PET-OMat-S (machine-learned potential) predicts that the Ta-Au compound TaAu (space group P4/nmm, tetragonal) has a mean atomic volume of 18 Å^3/atom.
vdW-DF-C09 predicts that calcium zinc cadmium silicide (Ca2ZnCdSi2) (space group C2/m, monoclinic) (remark: doubtful: it includes the strain energy of another functional's geometry) has an energy of mixing ΔE_mix (reference states: CaZnSi and CaCdSi, both in space group P63/mmc) of 7.709 meV/atom.
PBEsol predicts that Ti3MoCN3 (space group R3m, rhombohedral) has a DOS near EF (about ±0.2 eV) of 0.414 states/eV per atom, an isotropic shear modulus μ (Hill approximation) of 190.8 GPa, a Young's modulus E in the Hill approximation of 473.9 GPa, a C11 of 557.1 GPa, a C12 of 168.3 GPa and a C13 of 194.5 GPa.
GAM predicts that stannite Cu2HgGeS4 (space group I-42m) (+0.5% biaxial strain in the (110) plane) has a strain-induced change in total energy of 0.249 meV/atom and a direction-averaged in-plane stress σip (positive for tension) of 0.516 GPa.
MACE-MPA-0 (machine-learned potential) gives the Mo-Cu-Al compound MoCu2Al (space group P4mm, tetragonal) a C44 of 94.45 GPa, a Poisson's ratio νH in the Hill approximation of 0.364, a longitudinal acoustic velocity (polycrystalline average) of 5.540 km/s, a transverse acoustic velocity vT in polycrystalline form of 2.562 km/s and an elastic Debye temperature θD of 361.5 K.
r2SCAN predicts that Sr2PtCu3 (space group R-3m) (on the lattice of Sr2PtPd3) has an average nearest-neighbor distance of 2.920 angstrom and a mean distance between the copper site and the 6 closest atoms of 2.774 angstrom.
PBEsol predicts that inverse Heusler Fe2CoSi (space group F-43m) (+1.5% biaxial strain in the (001) plane, other dimensions held) has a lowest ω_opt(Γ) (< 0 if imaginary) of 249.6 cm⁻¹.
SevenNet-l3i5 (machine-learned potential) gives Li2BaSrSb2 (space group P-3m1) a bulk modulus B of 33 GPa.
PBEsol gives wurtzite AlAs (space group P63mc) a bulk modulus B of 72 GPa. Experiment gives AlAs (F-43m) a bulk modulus of 77.2 GPa.
HSE06 predicts that Ti2AgAl3 (space group Cmmm) (+1.5% biaxial strain in the (010) plane, other dimensions held) has a DOS near EF (about ±0.2 eV) of 0.286 states/eV per atom, a strain-induced change in total energy of 5.785 meV/atom and a direction-averaged in-plane stress σip (positive for tension) of 3.722 GPa.
PBEsol predicts that ordered Al0.5Ga0.5N (space group Cm, monoclinic) has a mean atomic volume of 11 Å^3/atom.
MACE-MPA-0+D3(BJ) (machine-learned potential) gives magnesium mercury zinc oxide (MgHgZn2O4) (space group P3m1, trigonal) a mean atomic volume of 13 Å^3/atom.
HSE06 predicts that B20 CoSi (uniaxially strained by -1.5% along [111]) has a calculated energy band gap of 0.0 eV.
r2SCAN predicts that Ca2SnTe3 (space group P-3m1) has an a-axis length of 4.515 angstrom, a length of lattice vector c of 11.13 angstrom, a crystallographic density Dx of 4.914 g/cm^3 and an average nearest-neighbor distance of 3.196 angstrom.
r2SCAN+D3(BJ) predicts that magnesium zinc yttrium oxide (MgZnY4O8) (space group F-43m, cubic) has a ⟨ε∞⟩ of 3.669, a long-wavelength index of refraction (isotropic average) of 1.915 and an optical anisotropy Δn (ne − no) of 0.000.
HSE06 predicts that zirconium vanadium arsenide (ZrVAs2) (space group P63mc, hexagonal) (at the lattice parameters of ZrTiAs2) has a DOS near EF (about ±0.2 eV) of 0.241 states/eV per atom, a spin polarisation of the electronic states near the Fermi level of -9.77 % and a largest atomic spin magnetic moment of 2.370 μ_B.
HSE06 gives the Mg-Sn compound MgSn8 (space group I4/mmm, tetragonal) a calculated energy band gap of 0.0 eV.
r2SCAN gives ordered Ga0.5Al0.5P (space group P-4m2, tetragonal) a relative energy E_rel (reference: R3m structure) of 1.05 meV/atom.
rVV10 predicts that SnFBr (space group C2/m, monoclinic) (pressurized to 8 GPa) has a lowest ω_opt(Γ) (< 0 if imaginary) of 54.76 cm⁻¹.
HSE06 gives silver thallium aluminum fluoride (AgTl2AlF6) (space group Fm-3m, cubic) an a-axis length of 8.598 angstrom, a crystallographic density Dx of 6.872 g/cm^3, an average nearest-neighbor distance of 2.133 angstrom and an average distance from Tl to its 12 nearest neighbors of 3.058 angstrom.
r2SCAN gives sodium lithium nitride (NaLi2N9) (space group C2/m, monoclinic) a mean atomic volume of 12 Å^3/atom.
rVV10 predicts that Re4S3Se5 (space group P3m1) (remark: without LO-TO splitting) has an ω_max(Γ) of 347 cm⁻¹.
r2SCAN predicts that Ru2AlNi (space group Pmm2) has a total EPC strength λ of 0.305 and an electronic MFP λe (T = 300 K) of 6.671 nm.
RPA@r2SCAN gives Ti2SiC MAX phase a ΔEf of -0.8 eV per atom.